A neutral Sc-on-Pd antisite (next to 8 Pd and 4 Sc) in LaScPd6 (space group P4/mmm) (32-atom cell) was studied in r2SCAN meta-GGA, where its mean outward shift of the defect site's first shell of neighbours equals 0.032 Å and its largest shift of a host atom equals 0.204 Å. Within DFT (PBEsol), a EuLiO2(1 0 0) slab (space group Pnma, No. 62) (slab thickness = 16.9 Å) is found to have a net moment of 1.50 μB per atom. Within DFT (PBEsol), a Co2RuSc3Sn3(10-10) slab (space group P-62m, No. 189) (slab thickness = 19.2 Å) is found to have a density of states within about 0.2 eV of the Fermi level of 0.715 states/eV per atom, a spin polarisation near the Fermi level of 0.04 % and a largest spin moment on one atom of 0.299 μB. A neutral Hf vacancy (13-fold site) in Hf6In2Pt (space group P-62m, No. 189) (27-atom host supercell, chemical potentials taken from the elemental phases) was studied in r2SCAN meta-GGA, where its defect formation energy equals 2.37 eV. Within HSE06 hybrid DFT, Zn substituting for Sb in a sheet of SbBO3 (1 in 6) (remark: doubtful) is found to have an ionization potential of 6.99 eV. a CuNi2Ti(1 1 0) slab (space group P4/mmm, No. 123) (slab thickness = 6.4 Å) was studied in HSE06 hybrid DFT, where its calculated band gap equals 0.00 eV. Within HSE06 hybrid DFT, GeLa6S2Te3 (space group C2/m, No. 12) is found to have a calculated band gap of 0.00 eV. Mg6AuZn (space group I4/mmm) was studied in MACE-MPA-0 (machine-learned potential) (remark: without LO-TO splitting), where its top optical phonon equals 223 cm⁻¹. a Pb2SSe2Sn(1 0 0) slab (space group Imm2, No. 44) (slab thickness = 8.5 Å) was studied in r2SCAN meta-GGA, where its electron affinity equals 3.42 eV. a CKN6O2(0 1 0) slab (space group P-1, No. 2) (slab thickness = 12.1 Å) was studied in HISS, where its electron affinity equals 2.82 eV. hexagonal Ga2S3 was studied in DD-r²SCANH, where its calculated widest gap near the Fermi level equals 3.494 eV and its calculated gap between filled and empty levels equals 3.494 eV. Experimentally, Ga2S3 (Cc) has a band gap of 3.2 eV. Within HSE06 hybrid DFT, a neutral Bi interstitial in Bi2PdSn6 (space group P31m, No. 157) (27-atom simulation cell) is found to have a density of states within about 0.4 eV of the Fermi level of 0.415 states/eV per atom.